Calculated properties

We ran r2SCAN on CuHgTi2 (P4/nmm, No. 129) (remark: the magnetic order is undecided) and found that its largest site-resolved magnetic moment is 0.62 Bohr magnetons, its μ_0M_s is 0.00 T, its absolute spin polarisation at the Fermi level is 0.00 % and its energy of the lowest non-ferromagnetic order relative to the ferromagnetic state is 0.0 meV per magnetic atom.
When Al7Ga8Mg7MnO32Sc (P1, No. 1) is calculated with r2SCAN (remark: the magnetic order is undecided), the largest site-resolved magnetic moment is 4.11 Bohr magnetons, the μ_0M_s is 0.11 T and the energy of the lowest non-ferromagnetic order relative to the ferromagnetic state is 0.0 meV per magnetic atom.